Computed values

* AgMnSe2O8 in P-1: r²SCAN shifted to the HSE06 gap refractive index at 589 nm (at 53° from b) 1.89, refractive index at 589 nm (at 16° from a) 1.98, refractive index at 589 nm (at 29° from c) 2.00
* ErPmK2Te4 in P2/m: r²SCAN+rVV10 shifted to the HSE06 gap refractive index at 589 nm (perpendicular to the ab plane) 2.60, refractive index at 589 nm (along a) 2.94, refractive index at 589 nm (along b) 2.94
* Sr3P3N7 in P2/c: r²SCAN shifted to the HSE06 gap refractive index at 589 nm (at 4° from c) 2.06, refractive index at 589 nm (along b) 2.06, refractive index at 589 nm (nearly perpendicular to the bc plane) 2.11
* Sr2MnMoN4 in Pmmn: r²SCAN shifted to the HSE06 gap refractive index at 589 nm (along a) 2.81, refractive index at 589 nm (along b) 3.05, refractive index at 589 nm (along c) 2.69
* HgNaRbF6 in P312: r²SCAN shifted to the HSE06 gap refractive index at 589 nm (across c) 1.74, refractive index at 589 nm (along c) 1.69
* lanthanum selenite in Pnma: r²SCAN shifted to the HSE06 gap refractive index at 589 nm (along a) 1.97, refractive index at 589 nm (along b) 1.90, refractive index at 589 nm (along c) 1.93
* Sn2Ni2SrO7 in I4/mmm: r²SCAN+U shifted to the HSE06 gap refractive index at 589 nm (across c) 2.02, refractive index at 589 nm (along c) 2.01
* VTi2Se4 in C2/m: r²SCAN shifted to the HSE06 gap refractive index at 589 nm (nearly perpendicular to the ac plane) 2.56, refractive index at 589 nm (at 15° from c) 3.67, refractive index at 589 nm (at 40° from a) 4.16
* ScLa2Cs3Se6 in C2/m: r²SCAN+rVV10 shifted to the HSE06 gap refractive index at 589 nm (perpendicular to the ab plane) 2.37, refractive index at 589 nm (along b) 2.50, refractive index at 589 nm (along a) 2.50
* HgK2GeBr6 in R3: r²SCAN+rVV10 shifted to the HSE06 gap refractive index at 589 nm (across c) 4.23, refractive index at 589 nm (along c) 3.80
* Pa2LiCs3Se6 in C2/m: r²SCAN+rVV10 shifted to the HSE06 gap refractive index at 589 nm (perpendicular to the ab plane) 2.23, refractive index at 589 nm (along b) 2.30, refractive index at 589 nm (along a) 2.30
* NaAgC2N2 in C2/c: r²SCAN shifted to the HSE06 gap refractive index at 589 nm (at 6° from a) 1.76, refractive index at 589 nm (along b) 1.77, refractive index at 589 nm (nearly perpendicular to the ab plane) 1.95